Calculated properties

an isolated slab with 6 metal-atom layers built from bulk ferroelectric Pca21 HfO2 in the (001) orientation (polar c axis, 1 H2O adsorbed on each surface per 26 Å² cell, surfaces labeled by the as-cut polarization) was studied in LDA on r²SCAN+rVV10 geometries (remark: not checked against measurements), where its energy of the crystal that it was cut from relative to the bulk monoclinic (P21/c) phase equals 48.6 meV per cation.
Within LDA on r²SCAN+rVV10 geometries, an isolated slab with 3 metal-atom layers built from bulk ferroelectric Pca21 ZrO2 in the (111) orientation (polar c axis, bare surfaces) (remark: not checked against measurements) is found to have an energy of the crystal that it was cut from relative to the bulk monoclinic (P21/c) phase of 40.1 meV per cation and a vacuum level at the polarization's positive face minus that at its negative face of -0.71 eV.
Within PBEsol on r²SCAN+rVV10 geometries, a free-standing (100) slab of tetragonal (P42/nmc) Hf0.5Zr0.5O2 with 8 cation layers (planes indexed in a 3.6 × 3.6 × 5.2 Å lattice, alternating hafnium and zirconium planes, 2 F replacing oxygen at each of 3 site(s) per 37 Å² per face) (remark: not checked against measurements) is found to have an energy of the crystal that it was cut from relative to the bulk monoclinic (P21/c) phase of 106.7 meV per cation.